First-principles data

Crystal	Space group	System	Method	Result
rocksalt lanthanum monoselenide	Fm3̄m	biaxially strained by +1.5% in the (001) plane	DFT (PBE)	density of states within about 0.2 eV of the Fermi level 0.637 states/eV per atom; mean Fermi velocity 6.532 10⁵ m/s; energy relative to the unstrained cell 6.896 meV/atom; mean in-plane stress, positive in tension 2.500 GPa
Ti₂CGe MAX phase	P6₃/mmc	biaxially strained by +1% in the (0001) plane	DFT (r2SCAN)	density of states within about 0.2 eV of the Fermi level 0.397 states/eV per atom; energy relative to the unstrained cell 2.731 meV/atom; mean in-plane stress, positive in tension 3.224 GPa
W₂VN₃	P6̄m2	fixed Nb₂VN₃ cell	AM05+SOC	density of states within about 0.2 eV of the Fermi level 0.517 states/eV per atom
NiCuAl	Imm2	-	DFT (r2SCAN)	density of states within about 0.2 eV of the Fermi level 0.438 states/eV per atom; mean Fermi velocity 6.520 10⁵ m/s